Calculated properties

According to transition-state theory on rev-vdW-DF2//r2SCAN+rVV10, the reaction Hf(NMe2)4 → C8H23HfN4* + H* (by C-H scission, on the surface's metal atoms; Hf(NMe2)4 = tetrakis(dimethylamido)hafnium) at a full inhibitor layer of butanethiol (bound by BuSH → C4H9S* + ½ H2; 5.6 per nm²) on clean TiN(100) (surface cell area 1.78 nm², p = 10 Pa) (remark: not checked against measurements; from a constrained structure, not a true saddle; the inhibitors move aside, over an unknown barrier; the reference layer relaxed to a lower form; with estimated vibrations) has a log10 of the reactive sticking coefficient at 250 °C of -61.9.
At the a collision-limit estimate on ωB97M(2)//PBE0-D3(BJ) level, the gas-phase reaction VCl3(NH2) → VCl3 + NH2 (remark: not checked against measurements) shows a maximum possible log10 k∞ at 200 °C, k∞ in s⁻¹ of -15.8, a maximum possible log10 k∞ at 300 °C, k∞ in s⁻¹ of -10.0 and a maximum possible log10 k∞ at 400 °C, k∞ in s⁻¹ of -5.9.